DFT results

Compound	Space group	System	expt.	Functional	Result
rhombohedral VSbO3	R-3, #148	-	-	DFT-HSE06	computed least direct gap 2.68 eV
cubic SrLa3Te4	Pm-3m, #221	-	-	r²SCAN+rVV10	magnetic moment 0.00 μB/atom
delafossite CuAlO2	R-3m, #166	temperature: 300, grain: 20	thermal conductivity = 3.5 W/(m K) (delafossite, 298 K)	r²SCAN+U	lattice thermal conductivity along c at 300 K by the Boltzmann equation in r2SCAN+U 69.67 W/(m K)
cubic Sc3SnN	Pm-3m, #221	spin-orbit: if heavy	-	the Boltzmann equation for a metal (on r²SCAN's electron-phonon coupling, with PBEsol's spin-orbit correction)	phonon-limited resistivity at 300 K in r2SCAN, with any correction for spin-orbit coupling 31.44 μΩ cm; phonon-limited resistivity at 300 K along the best direction in r2SCAN, with any correction for spin-orbit coupling 31.44 μΩ cm; ratio of the highest to the lowest resistivity by direction in r2SCAN, with any correction for spin-orbit coupling 1.00; mean free path of electrons at 300 K in r2SCAN, with any correction for spin-orbit coupling 4.7 nm; Drude lifetime of the electrons at 300 K in r2SCAN, with any correction for spin-orbit coupling 11.1 fs; resistivity at 300 K of a square wire 8 nm wide in r2SCAN, with any correction for spin-orbit coupling 52.1 μΩ cm
Zr2MoTc	Fm-3m	-	-	DFT-PBEsol	shear modulus 44 GPa; Young's modulus 121 GPa
orthorhombic CaSeO3	Pnma, #62	-	-	r²SCAN+rVV10	computed band gap 4.59 eV
GaAl3As4	P63mc	-	-	TASK	computed excess of the least direct gap over the band gap in TASK 0.00 eV
hexagonal ordered ScTe0.5S0.5	P63/mmc, #194	-	-	DFT-r2SCAN	mean ε2 of the transitions between bands from 800 to 2500 nm 29.5; mean absorption of a small sphere in water from 700 to 1350 nm 8.1 μm² per μm³; mean absorption of a small sphere in water from 400 to 700 nm 25.7 μm² per μm³